Computed values

Formula & Symmetry & System & Functional & Result \\
\hline
NaCaBiWO$_{6}$ & R3 & (10$\bar{1}$4) surface & DFT (r2SCAN) & E$_{surf}$ 0.71 J/m2 \\
NaMgSb & P4/nmm & - & G0W0 from r2SCAN (with r2SCAN's spin-orbit coupling added) & calculated min. direct gap (G0W0, incl. SOC) 2.01 eV; calculated offset of the smallest direct gap above the band gap in G0W0 with SOC 0.13 eV \\
MnSiAs2O6 & P2_1/c & - & r2SCAN+U & largest atomic magnetic moment 4.10 μB; magnetization 0.00 T; energy gain of the FM state over the most stable alternative spin configuration -42 meV per magnetic atom \\
Ta48MnSi15 & P1 & - & DFT (r2SCAN) & volume per atom 16.8 Å^3/atom \\